Calculated properties

Q: What does transition-state theory on r2SCAN+rVV10 give for the reaction Mo(PhEt)2 → Mo(PhEt)* + PhEt* (Mo(PhEt)2 = bis(ethylbenzene)molybdenum) at a full inhibitor layer of butylphosphonic acid (bound by BuPO3H2 → PC4H10O3* + ½ H2; 5.9 per nm²), less one molecule per cell, on bare Mo(110) (1.54 nm² cell, gas at 10 Pa) (remark: not checked against measurements; a structure isn't fully relaxed; a surface atom is drawn up, over an unknown barrier; from a constrained structure, not a true saddle; its electronic state is in doubt; the final products' energy is unknown; the inhibitors move aside, over an unknown barrier; the reference layer relaxed to a lower form; with estimated vibrations)?
A: The log10 of the net rate per site in s⁻¹ at 150 °C, for this reaction in the absence of competing ones is -97.4, the log10 of the net rate per site in s⁻¹ at 250 °C, for this reaction in the absence of competing ones is -79.0 and the log10 of the net rate per site in s⁻¹ at 350 °C, for this reaction in the absence of competing ones is -66.5.

Task: estimate the transition-state theory on ωB97M-V//r2SCAN+rVV10 result for the reaction iPrOH → OiPr* + H* (by O-H scission, opening one of the surface's Si-O bonds; iPrOH = isopropanol) on amorphous SiO2 with 4.1 OH per nm² (1.45 nm² cell, gas at 10 Pa) (remark: r2SCAN+rVV10 missed its lab check on sticking probabilities; a higher saddle may lie on the way; a lower path may exist; one patch of a glass that a learned potential made; the product can fall back, so it assumes a further step that takes 1 s; the slab has a lower form; with estimated vibrations).
Answer: log10 of the net rate per site in s⁻¹ at 150 °C, for this reaction in the absence of competing ones -4.8, log10 of the net rate per site in s⁻¹ at 250 °C, for this reaction in the absence of competing ones -4.9, log10 of the net rate per site in s⁻¹ at 350 °C, for this reaction in the absence of competing ones -6.2 and log10 of the net rate per site in s⁻¹ at 450 °C, for this reaction in the absence of competing ones -7.2